The reaction O-GeMe3* + H → O-GeMe2* + CH4 (ligand's removal by a hydrogen atom; following O-H* + GeMe4 → O-GeMe3* + CH4; the grafted Ge is bonded to one O of the surface) on (101) face of α-cristobalite (SiO₂) bearing 4.9 single silanols (≡Si–OH) per square nanometre (1.63 nm² supercell) was studied in rev-vdW-DF2//r2SCAN+rVV10 (remark: not checked against measurements), where its activation barrier (from the adsorbed state) equals 0.39 eV, its transition-state energy (relative to the separated reactants) equals 0.36 eV, its reverse barrier (from the adsorbed products) equals 1.78 eV and its overall barrier (largest rise from any state to a later one, desorption included) equals 0.39 eV.